First-principles data

ilmenite-type manganese metagermanate (space group R-3) / AM05 / effective mass of electrons: 0.32 m0
WHfO4 (space group Cmmm), +1.2% biaxial strain in the (001) plane / LDA / density of electronic states g(E) within roughly 0.2 eV on either side of the Fermi level: 0.740 states/eV per atom
ZrHf5C6 (space group C2/m) / LAK / density of electronic states g(E) within roughly 0.4 eV on either side of the Fermi level: 0.116 states/eV per atom
SrSnBr4 (space group P4/nmm), at 4 GPa / rVV10 / effective mass of electrons: 0.45 m0
Sn4S3Se (space group Imm2), on the lattice of Pb4S3Se / LDA (remark: doubtful) / effective mass of electrons: 0.16 m0
CsCl-type ruthenium monoaluminide / AM05 / density of electronic states g(E) within roughly 0.2 eV on either side of the Fermi level: 0.787 states/eV per atom / Fermi velocity averaged over the Fermi surface: 5.628 10⁵ m/s
Co3FeSi4 (space group R3) / MACE-MPA-0 (machine-learned potential) / K_0: 238 GPa
SnGeBi4Te8 (space group C2/m), -2.25% biaxial strain in the (001) plane, other dimensions held / GFN1-xTB (tight binding) (remark: doubtful: it relaxed to a cell whose proportions differ from the given one's by over 8%) / energy difference ΔE with respect to the unstrained lattice: 14.18 meV per atom / average in-plane stress (tensile positive): -3.187 GPa
GaAl2P3 (space group P3m1) / PET-OMat-S (machine-learned potential) / volume per atom: 20.9 Å3/atom
HfZr4TiN6 (space group Pm) / r²SCAN / calculated band gap E_g: 0.00 eV
SrPbHf2O6 (space group P4/mmm) / GGA-PBEsol (remark: doubtful) / effective mass of electrons: 0.46 m0
BiAsSe2 (space group P3m1) / r²SCAN+rVV10 (remark: doubtful: it includes the strain energy of another functional's geometry) / formation energy from the elements: -0.18 eV atom⁻¹
CdSnP2 (cadmium tin diphosphide) (space group P-4m2), at 2 GPa / MS2 / volume per atom: 24.7 Å3/atom
GeZrO3 (space group Amm2) / GGA-PBE / volume per atom: 14.5 Å3/atom
CoGe (cobalt monogermanide) (space group P6_3/mmc) / LDA / density of electronic states g(E) within roughly 0.2 eV on either side of the Fermi level: 0.529 states/eV per atom / Fermi velocity averaged over the Fermi surface: 5.213 10⁵ m/s / ΔE (vs. C2/m phase): 59.49 meV per atom
Ga7N6As (space group R3m) / GFN1-xTB (tight binding) / G_Hill: 40.29 GPa / Hill-averaged Young's modulus: 104.5 GPa / C11: 148.0 GPa / C12: 55.75 GPa / C13: 49.83 GPa / C33: 165.6 GPa
AlBP2 (space group P3m1), +2% biaxial strain in the (0001) plane, other dimensions held / GGA-PBE / effective mass of electrons: 0.42 m0
Na3LiCl4 (space group P-43m) / GGA-PBEsol / volume per atom: 26.9 Å3/atom
CSi2O6 (space group C2) / LAK / calculated lowest direct band-gap energy E_dir: 7.235 eV
M-type LuTaO4 (space group C2/c), -1.5% biaxial strain in the (010) plane / HSE06@PBE / calculated lowest direct band-gap energy E_dir: 6.115 eV
LaPt2GeSn (space group Pmm2), +1.5% uniaxial strain along [001] / GGA-PBEsol / unit-cell edge length a: 4.438 Å / lattice constant b: 4.443 Å / c-axis lattice parameter: 10.50 Å / density ρ: 11.56 g cm⁻³ / avg. NN distance r_NN: 2.709 Å / smallest first-neighbour distance of germanium: 2.460 Å
PbHfO3 (lead hafnium oxide) (space group R3m), -1% biaxial strain in the (0001) plane / GGA-PBE / unit-cell edge length a: 5.820 Å / c-axis lattice parameter: 7.380 Å / density ρ: 9.979 g cm⁻³ / avg. NN distance r_NN: 2.122 Å / smallest first-neighbour distance of oxygen: 2.031 Å / longest O–neighbour distance in the first coordination sphere: 2.152 Å
TlCu4Se3 (space group P4/mmm) / r²SCAN / density of electronic states g(E) within roughly 0.2 eV on either side of the Fermi level: 0.370 states/eV per atom
Na3OCl (space group Pm-3m), +1% biaxial strain in the (111) plane / TASK / effective mass of electrons: 0.46 m0